DFT results

## wurtzite-derived Zn3MoN4, Zn-site Ga (site 2 of 2), 1/12 substitution
DFT (PBEsol) results
remark: doubtful: the moment doesn't fit the electron count, so bands are partly filled on this k-mesh
M_tot per cell: 0.840 μB
max. atomic spin moment ms: 0.117 μB

## rhombohedral OsTlO3 (space group R-3), (11-20) slab, 5.4-Å-thick slab
HISS results
valence band maximum below the vacuum level: 4.09 eV

## CaHf3N4 (space group P63/mmc)
MS-B86bl results
average DOS within approximately ±0.4 eV of the Fermi level: 0.235 states/eV per atom

## tetragonal ScAu4 (space group I4/m), (001) slab, 4.0-Å-thick slab
r2SCAN+SOC results
E_surf: 1.39 J/m^2